DFT results

According to PBE, NaTaN2 [R-3m] (remark: doubtful) has a hole eff. mass (directional harmonic avg.) of 0.327 m₀.
At the mBJ level, Ge3Hf3N8 [Pm] (remark: doubtful) shows a hole eff. mass (directional harmonic avg.) of 2.347 m₀.
According to SCAN, K3ScCl6 [Fm-3m] (remark: doubtful) has a hole eff. mass (directional harmonic avg.) of 2.175 m₀.
At the PBE level, CaZn3Te4 [Amm2] (remark: doubtful) shows a hole eff. mass (directional harmonic avg.) of 0.674 m₀.
According to LDA, WMoS2Te2 [Cm] (+1.5% (100) biaxial strain) has a hole eff. mass (directional harmonic avg.) of 1.192 m₀, an energy relative to the unstrained structure of 5.435 meV atom⁻¹ and a direction-averaged in-plane stress σip (positive for tension) of 2.799 GPa.
At the PBEsol level, InLiZnS2 [I-4m2] shows a hole eff. mass (directional harmonic avg.) of 0.492 m₀.
At the LDA level, Cu4AlGa3O8 [P-3m1] (remark: doubtful) shows a hole eff. mass (directional harmonic avg.) of 1.667 m₀.
According to LDA, CSiO4 [P321] has a hole eff. mass (directional harmonic avg.) of 1.473 m₀.
At the PBEsol level, perovskite KZnF3 [Pm-3m] (-0.75% uniaxial strain along [001]) (remark: doubtful) shows a hole eff. mass (directional harmonic avg.) of 1.113 m₀ and a σ_uniaxial (tensile > 0) of -0.912 GPa.
At the rSCAN level, CaBrCl [P2/m] (+2.4% (001) biaxial strain) shows a hole eff. mass (directional harmonic avg.) of 1.408 m₀.
At the GLLB-SC level, ordered Hf0.75Zr0.25O2 [P-42m] ([001] axis strained uniaxially by -2%) (remark: doubtful) shows a hole eff. mass (directional harmonic avg.) of 1.594 m₀.
According to PBE+D3(BJ), ordered AlAs0.5Sb0.5 [Pmn21] has a hole eff. mass (directional harmonic avg.) of 0.338 m₀.
According to PBE, ordered Zr0.75Ti0.25O2 [I-42m] (+1.5% biaxial strain in (001), no Poisson relaxation) (remark: doubtful) has a hole eff. mass (directional harmonic avg.) of 1.779 m₀.
At the mBJ level, ScNbO4 [Cmmm] shows a hole eff. mass (directional harmonic avg.) of 2.382 m₀.
At the GLLB-SC level, smithsonite (ZnCO3) (+1% (0001) biaxial strain) shows a hole eff. mass (directional harmonic avg.) of 1.867 m₀.
According to RPBE, Pb2ZrHfO6 [P4mm] has a hole eff. mass (directional harmonic avg.) of 0.661 m₀ and an E − E(P4/mmm) of -30.64 meV atom⁻¹.